DFT results

Formula; Case; Functional; Remark; Result
atomic phosphorus adsorbed as a layer on Al/Ru-terminated RuAl(110); in-plane cell area 1.01 nm²; rev-vdW-DF2; not checked against measurements; "mean formation energy per adsorbate (13.8 per nm², against PH3(g) and H2(g)) -1.13 eV; mean formation energy per adsorbate (15.8 per nm², against PH3(g) and H2(g)) -0.93 eV"
an adlayer of ZrCp on Al-terminated D023-ZrAl3(110); 1.47 nm² cell; optB88-vdW//rev-vdW-DF2; "not checked against measurements; a forced packing, past saturation"; "mean formation energy per adsorbate (4.8 per nm², against Zr(s), CH4(g) and H2(g)) 4.42 eV; mean formation energy per adsorbate (5.4 per nm², against Zr(s), CH4(g) and H2(g)) 4.76 eV"
an adlayer of HfCp on Si-terminated HfSi(210) (axes b < c < a); 2.14 nm² cell; optB88-vdW//rev-vdW-DF2; "not checked against measurements; at best metastable in rev-vdW-DF2; a forced packing, past saturation"; mean formation energy per adsorbate (5.6 per nm², against Hf(s), CH4(g) and H2(g)) 5.34 eV
an adlayer of atomic N on Rh(100); 1.16 nm² cell; optB88-vdW//rev-vdW-DF2; "the surface itself rearranges; at best metastable in rev-vdW-DF2; may be far too high, as forms that rebuild the surface were set aside"; mean formation energy per adsorbate (15.5 per nm², against N2(g)) 0.53 eV
an adlayer of dmap on Al/Cu-terminated η2-CuAl(001) (axes b < c < a); 1.23 nm² cell, dmap: 1-dimethylamino-2-propoxide; RPBE//rev-vdW-DF2; not checked against measurements; "mean formation energy per adsorbate (0.8 per nm², against CH4(g), H2O(g), NH3(g) and H2(g)) 4.60 eV; mean formation energy per adsorbate (1.6 per nm², against CH4(g), H2O(g), NH3(g) and H2(g)) 4.67 eV; mean formation energy per adsorbate (2.4 per nm², against CH4(g), H2O(g), NH3(g) and H2(g)) 4.97 eV; mean formation energy per adsorbate (3.2 per nm², against CH4(g), H2O(g), NH3(g) and H2(g)) 5.26 eV"
an adlayer of CH3CH(CH2)CH3 on Al/Cu-terminated θ-CuAl2(101); 1.41 nm² cell; optB88-vdW//rev-vdW-DF2; "not checked against measurements; at best metastable in rev-vdW-DF2; may be far too high, as forms that rebuild the surface were set aside"; mean formation energy per adsorbate (7.1 per nm², against CH4(g) and H2(g)) 3.98 eV
an adlayer of EtCp on Al-terminated Ni2Al3(10-11); 1.93 nm² cell; optB88-vdW//rev-vdW-DF2; not checked against measurements; "mean formation energy per adsorbate (0.5 per nm², against CH4(g) and H2(g)) 5.20 eV; mean formation energy per adsorbate (1.0 per nm², against CH4(g) and H2(g)) 5.24 eV; mean formation energy per adsorbate (1.6 per nm², against CH4(g) and H2(g)) 5.36 eV; mean formation energy per adsorbate (2.1 per nm², against CH4(g) and H2(g)) 5.40 eV; mean formation energy per adsorbate (2.6 per nm², against CH4(g) and H2(g)) 5.53 eV; mean formation energy per adsorbate (3.1 per nm², against CH4(g) and H2(g)) 5.76 eV"
adlayer of NiCp on Al-terminated NiAl(100); in-plane cell area 1.49 nm²; RPBE//rev-vdW-DF2; not checked against measurements; mean formation energy per adsorbate (4.7 per nm², against Ni(s), CH4(g) and H2(g)) 6.32 eV
adlayer of hfac on Ir(100); 1.86 nm² cell, hfac: hexafluoroacetylacetonate; rev-vdW-DF2; not checked against measurements; "mean formation energy per adsorbate (0.5 per nm², against H2O(g), CH4(g), HF(g) and H2(g)) 7.82 eV; mean formation energy per adsorbate (1.1 per nm², against H2O(g), CH4(g), HF(g) and H2(g)) 7.79 eV; mean formation energy per adsorbate (1.6 per nm², against H2O(g), CH4(g), HF(g) and H2(g)) 7.78 eV; mean formation energy per adsorbate (2.1 per nm², against H2O(g), CH4(g), HF(g) and H2(g)) 8.00 eV; mean formation energy per adsorbate (2.7 per nm², against H2O(g), CH4(g), HF(g) and H2(g)) 8.40 eV"
Ti5Si3(0001) slab with Si/Ti termination and a SiF adsorbate layer; in-plane cell area 1.44 nm²; rev-vdW-DF2; "not checked against measurements; a forced packing, past saturation; the program warned about an electronic state"; mean formation energy per adsorbate (15.3 per nm², against HF(g), SiH4(g) and H2(g)) -1.14 eV
an adlayer of HfCp on Hf/N-terminated HfN(100); 1.54 nm² cell; rev-vdW-DF2; "not checked against measurements; lies above a mixture of thinner and denser layers in rev-vdW-DF2"; "mean formation energy per adsorbate (1.3 per nm², against Hf(s), CH4(g) and H2(g)) 4.62 eV; mean formation energy per adsorbate (1.9 per nm², against Hf(s), CH4(g) and H2(g)) 4.32 eV; mean formation energy per adsorbate (3.2 per nm², against Hf(s), CH4(g) and H2(g)) 4.20 eV"
adlayer of CoCp on Co/Si-terminated CoSi2(110); in-plane cell area 1.62 nm²; rev-vdW-DF2; "not checked against measurements; a forced packing, past saturation"; mean formation energy per adsorbate (4.9 per nm², against Co(s), CH4(g) and H2(g)) 5.71 eV
adlayer of Cp on Mo/Si-terminated tetragonal MoSi2(110); in-plane cell area 1.61 nm²; rev-vdW-DF2; not checked against measurements; "mean formation energy per adsorbate (0.6 per nm², against CH4(g) and H2(g)) 4.85 eV; mean formation energy per adsorbate (1.2 per nm², against CH4(g) and H2(g)) 4.85 eV; mean formation energy per adsorbate (1.9 per nm², against CH4(g) and H2(g)) 4.95 eV; mean formation energy per adsorbate (2.5 per nm², against CH4(g) and H2(g)) 5.00 eV; mean formation energy per adsorbate (3.1 per nm², against CH4(g) and H2(g)) 5.16 eV; mean formation energy per adsorbate (3.7 per nm², against CH4(g) and H2(g)) 5.36 eV"